DFT results

1. layered hexagonal phase of AlN containing magnesium at 8.33% and hafnium at 8.33% of the cation sites, constrained to stay flat, clamped to the wurtzite phase's (0001) plane at -3% biaxial strain, one quasi-random Al40Mg4Hf4N48 cell: r2SCAN+rVV10 effective coordination number of N 3.2, mean bond length of N 1.790 Å
2. cubic zinc-blende GaN with 16.7% of the cations substituted by Zn and 16.7% by Ge, stress-free, one quasi-random Ga32Zn8Ge8N48 cell: r2SCAN+rVV10 effective coordination number of N 3.9, mean bond length of N 1.937 Å